We ran r²SCAN on a B–Li defect pair (B_Ga–Li_Ga) in wurtzite GaN [P6₃mc] (charge state -2) and found that its Bader charge of Ga (mean over 3 atoms 3.5 Å from the defect's centre) is 1.60 e, its Bader charge of Ga (mean over 2 atoms 4.1 Å from the defect's centre) is 1.60 e and its Bader charge of Ga (mean over 2 atoms 4.2 Å from the defect's centre) is 1.61 e. We ran r²SCAN on migration of the Ga interstitial in molybdenum silicide Mo₃Si [Pm3̄n] and found that its Bader charge of Ga (in the lowest state) is -0.74 e, its magnetic moment of Ga (in the lowest state) is 0 μB, its relaxation volume (in the lowest state) is 21.1 Å³, its shortest Ga-Si distance (in the lowest state) is 2.12 Å and its shortest Ga-Mo distance (in the lowest state) is 2.43 Å. We ran r²SCAN on a vacancy–H defect pair (V_P–Hᵢ) in zinc-blende GaP (charge state 0) (remark: the vacancy's electrons may be shared out unevenly) and found that its Bader charge of Ga (one atom 2.0 Å from the defect's centre) is 0.82 e, its Bader charge of Ga (one atom 2.1 Å from the defect's centre) is 0.81 e, its Bader charge of Ga (mean over 2 atoms 2.5 Å from the defect's centre) is 0.55 e, its Bader charge of P (mean over 4 atoms 3.5 Å from the defect's centre) is -0.79 e, its Bader charge of P (mean over 2 atoms 3.6 Å from the defect's centre) is -0.79 e and its Bader charge of P (one atom 3.7 Å from the defect's centre) is -0.80 e. We ran r²SCAN on a Cl–Ga defect pair (Cl_O–Ga_Al) in corundum (Al₂O₃) (charge -1, atom: Ga with 3 O at 2.04 to 2.16 Å and 1 Cl at 2.55 Å, part of the defect) and found that its Bader charge of Ga (ground state) is 0.81 e. When a Ga atom (bonded to 3 C, and to 3 W of the surface) of intact adsorbed GaEt3 on bare W(110) surface (areal coverage of 0.88 per square nanometer) is calculated with r2SCAN on r2SCAN+rVV10 geometries (remark: at best metastable, as a reacted form is lower), the Bader charge of Ga (ground state) is 0.82 e, the Bader charge of Ga (with the core hole, counting its charge) is 0.86 e and the adsorbate's gain of Bader electrons with the core hole (which overstates the charge transfer) is 0.84. When a Ga–Zr defect pair (Ga_In–Zr_In) in bixbyite In₂O₃ [Ia3̄] (charge +1, on the In site with 6 O at 2.18 Å and the In site with 6 O at 2.13 to 2.23 Å, atom: Ga with 6 O at 2.02 to 2.11 Å, part of the defect) is calculated with r²SCAN, the Bader charge of Ga (ground state) is 1.96 e. We ran r²SCAN on an excess Ga atom in non-crystalline TiSi (largest interstitial voids as initial sites, relaxed, arithmetic mean over sites) (remark: a learned potential made the glass) and found that its Bader charge of Ga (at the easiest hop's saddle) is -0.43 e, its Bader volume of Ga (at the easiest hop's saddle) is 16.3 Å³, its magnetic moment of Ga (at the easiest hop's saddle) is 0 μB and its distance from Ga to its nearest atom (at the easiest hop's saddle) is 2.41 Å.